First-principles data

AlCuAgPt (space group Pmmm, orthorhombic), +0.75% shear strain between [010] and [100] / rev-vdW-DF2 / N(E) within ~0.2 eV of E$_{F}$ 0.376 states/eV per atom / average v$_{F}$ 7.057 10⁵ m/s / strain energy per atom 0.234 meV per atom / shearing stress (τ) 0.681 GPa
Nb8Co4SnSb3 (space group Cm), -3.6% biaxial strain in the (100) plane / r²SCAN+SOC / N(E) within ~0.4 eV of E$_{F}$ 0.816 states/eV per atom
Zn2Ge2Sb3P (space group C2) / GGA-PBEsol / V/N 25.7 Å³ per atom
GaAlSSe$_{2}$ (space group Cm, monoclinic), Cm order with 57% unlike pairs / evGW0@r²SCAN / calculated band-gap energy 3.37 eV
MgTlSbBr$_{6}$ (space group P$\bar{3}$1c, trigonal) / r²SCAN0 / calculated band-gap energy 4.25 eV
AlN (space group Fm$\bar{3}$m, cubic), -0.75% uniaxial strain along [001] / r²SCANh / calculated band-gap energy 6.23 eV; vs expt.: unstrained AlN (adamantine, P63mc): band gap = 6.2 eV (300 K)
In$_{4}$IrLu$_{5}$ (space group P4/mmm, tetragonal), on the lattice of Sc5IrIn4 / MS0 / N(E) within ~0.2 eV of E$_{F}$ 0.676 states/eV per atom
Ni$_{2}$ZrHfSi$_{4}$ (space group P4mm, tetragonal), at 2 GPa / HSE / calculated band-gap energy 0.00 eV